Computed values

crystal  symmetry  method  cell volume per atom [Å^3/atom]
Mo2 Rh1 V3  P4/mmm  r2SCAN  14.1